Calculated properties

Ca2Sb2O7 [Imma], Si on Sb's site, site 4d at 0.25 0.25 0.75 | HSE06 (remark: further charges may be stable) | (0/+1) CTL above the VBM: 0.49 eV | (0/+1) CTL below the CBM: 3.29 eV | (-1/0) CTL above the VBM: 1.02 eV | (-1/0) CTL below the CBM: 2.76 eV
BeGeN2 [I-42d], Be(Ge) | HSE06 | (-1/+2) CTL above the VBM: 0.60 eV | (-1/+2) CTL below the CBM: 3.86 eV | (-2/-1) CTL above the VBM: 1.44 eV | (-2/-1) CTL below the CBM: 3.02 eV
spinel germanium nitride, N(i) | r²SCAN with HSE06 band edges (remark: further charges may be stable) | (+2/+3) CTL above the VBM: 0.95 eV | (+2/+3) CTL below the CBM: 2.49 eV | (+1/+2) CTL above the VBM: 1.06 eV | (+1/+2) CTL below the CBM: 2.38 eV | (0/+1) CTL above the VBM: 1.66 eV | (0/+1) CTL below the CBM: 1.78 eV
Sr2Zn2O2SeS [P3m1], Li(Zn), 1c position, (x, y, z) = (2/3, 1/3, 0.26) | DD-RSH-CAM (remark: further charges may be stable) | (-1/0) CTL above the VBM: 0.78 eV | (-1/0) CTL below the CBM: 3.22 eV
ZnSn2O5 [Cmcm], Sn(Zn) | DD-RSH-CAM (remark: further charges may be stable) | (+1/+2) CTL above the VBM: 4.20 eV | (+1/+2) CTL below the CBM: 0.09 eV | (0/+1) CTL above the VBM: 4.27 eV | (0/+1) CTL below the CBM: 0.02 eV
β-Ga2O3 [C2/m], Fe on Ga's site next to Si on Ga's site | HSE06 | (+1/+2) CTL above the VBM: 0.39 eV | (+1/+2) CTL below the CBM: 3.79 eV | (0/+1) CTL above the VBM: 3.36 eV | (0/+1) CTL below the CBM: 0.82 eV
double perovskite Ba2YSbO6 [Fm-3m], Zr on Y's site | HSE06 | (-1/+1) CTL above the VBM: 4.47 eV | (-1/+1) CTL below the CBM: 1.25 eV
CuSbS3 [R-3], Mg(Cu) | r²SCAN+rVV10 with HSE06 band edges | (0/+1) CTL above the VBM: 0.86 eV | (0/+1) CTL below the CBM: 0.01 eV
Nb2Pd3Se8 [Pbam], Mo(Nb) | HSE06 (remark: further charges may be stable) | (0/+1) CTL above the VBM: 0.61 eV | (0/+1) CTL below the CBM: 0.39 eV
monoclinic GaAlO3 [C2/m], Mg(Ga) | r²SCAN with HSE06 band edges (remark: further charges may be stable) | (-1/0) CTL above the VBM: 1.56 eV | (-1/0) CTL below the CBM: 3.58 eV
ZnIn2Te3Se [P1], F(Se) | HSE06 | (-1/+1) CTL above the VBM: 1.03 eV | (-1/+1) CTL below the CBM: 0.61 eV
Cs2Te2 [Pbam], As(Te) | DD-RSH-CAM | (0/+1) CTL above the VBM: 0.40 eV | (0/+1) CTL below the CBM: 2.01 eV | (-1/0) CTL above the VBM: 1.26 eV | (-1/0) CTL below the CBM: 1.16 eV
Mo2O4(P2O7) [Pnma], O vacancy, site 4c at 0.05 0.25 0.08 | r²SCAN with HSE06 band edges (remark: further charges may be stable) | (+1/+2) CTL above the VBM: 1.93 eV | (+1/+2) CTL below the CBM: 2.29 eV | (0/+1) CTL above the VBM: 3.31 eV | (0/+1) CTL below the CBM: 0.91 eV
Cd2Si2AsP3 [C2], Nb(Si) | DD-RSH-CAM | (0/+1) CTL above the VBM: 0.64 eV | (0/+1) CTL below the CBM: 1.29 eV | (-1/0) CTL above the VBM: 1.49 eV | (-1/0) CTL below the CBM: 0.44 eV
aluminum arsenide, As(Al) | r²SCAN with HSE06 band edges | (+1/+2) CTL above the VBM: 0.55 eV | (+1/+2) CTL below the CBM: 1.54 eV | (0/+1) CTL above the VBM: 1.08 eV | (0/+1) CTL below the CBM: 1.01 eV
Ca2CuZn2P3 [P6_3/mmc], Li(Zn) | r²SCAN with HSE06 band edges (remark: Its formation energy is below zero at every Fermi level, so either the crystal takes up this defect in bulk, or a competing phase that would limit it isn't listed) | (-1/0) CTL above the VBM: 0.02 eV | (-1/0) CTL below the CBM: 0.87 eV